Computed values

r2SCAN with HSE06 band edges run on zinc-blende AlP (F-43m), interstitial Cr (remark: a lower state may be missing; less sure for a partly filled d or f shell; a charge may not be stable) finished: double donor level (2+/+) above Ev = 0.27 eV, double donor level (2+/+) below Ec = 2.01 eV
PBE0-D3(BJ)/SMD//B3LYP-D4 run on aqueous-phase hydrolysis of the Ge-O linkage by H3O⁺ in the GeCl2(OH)-OGeH3 cluster representing GeO2, 3 additional explicit H₂O, etchant at 1 mol L⁻¹, associative reaction path (remark: this method missed its lab check; in ωB97M-V/SMD it lies below a neighboring minimum, so is no barrier from that side) finished: Gibbs energy ΔG of transition state 2 (transfer of hydrogen) relative to the infinitely separated reactants at 25 °C = 46.4 kJ mol⁻¹, G(TS3, H transfer) − G(isolated reactants) at 25 °C = 46.2 kJ mol⁻¹
r2SCAN on r2SCAN+rVV10 geometries run on glassy Na2Si2O5, reaction Si-O + H2O → Si-OH + H-O of one molecule with one Si-O bond, one typical bond, r(Si–O) = 1.63 Å, CN(attacked Si) = 4 O, CN(leaving O) = 2 Si + 1 Na, θ at O = 117°, 122° relative to the bond (remark: the same calculation in r2SCAN+rVV10 missed its lab check on reaction energies; a learned potential made the glass; other bonds change too; the search is unsure in glasses with a metal) finished: E(product) − E(empty glass) − E(free molecule) = 0.11 eV
DFT-r2SCAN run on a-GaZnO (Ga:Zn = 1:5), O atom (neighbours Ga at 1.89 Å (which has 4 O), Zn at 1.98 Å (4 O), Zn at 2.03 Å (4 O), Zn at 2.10 Å (3 O); 3.37 Å from the defect) at an O vacancy (charge +1; the missing O was bonded to 4 Zn; nearest metals Zn at 1.8 Å, Zn at 2.3 Å, Zn at 2.5 Å, Zn at 2.7 Å and Zn at 3.1 Å) (remark: not checked against measurements; a learned potential made the glass; it may ionize in a larger cell; this form is never the stable one in HSE06) finished: A_iso(¹⁷O) = -87.0 MHz, ¹⁷O hyperfine coupling Axx (smallest-magnitude principal value) = -82.0 MHz, intermediate-magnitude principal value of the ¹⁷O hyperfine tensor = -83.0 MHz, largest-magnitude ¹⁷O A-tensor principal component = -98.0 MHz
optB88-vdW//r2SCAN+rVV10 run on Cu2O(100) with 5.6 bridging OH per nm² (a model of copper's native oxide), reaction Hacac → acac* + H* (by O-H scission; Hacac = acetylacetone (enol)), 1.43 nm² cell (remark: not checked against measurements) finished: adsorbed-product state energy with respect to the isolated reactants (with annealing of the surface) = -0.91 eV
RPBE on rescaled rev-vdW-DF2 geometries run on adsorbed Cl atom on Al3Sc(111) with mixed Al–Sc termination, 1.1 Cl/nm², most stable site (remark: the same calculation in rev-vdW-DF2 missed its lab check on pure metals) finished: adsorption energy (Cl taken from gaseous HCl minus ½ H2, negative if exothermic) = -1.25 eV
r2SCAN on HSE06 geometries run on monoclinic HfO2 (P21/c), N_O-V_O associate, charge 0, spin 1/2, on the O site with 4 Hf at a mean 2.20 Å and the O site with 3 Hf at a mean 2.08 Å, about C1 symmetry, nucleus: N with 4 Hf at 2.08 to 2.20 Å, part of the defect, 4.38 Å from the atom with the most spin finished: Voronoi atomic spin population ρ = 0.061 electrons
scalar-relativistic ωB97M-V run on isolated As⁰–Pd⁰ atom pair, lowest-energy electronic solution found, head-on encounter, energy as ECM (remark: not checked against measurements) finished: r_min at 1000 eV = 0.634 angstrom, r_min at 3000 eV = 0.4579 angstrom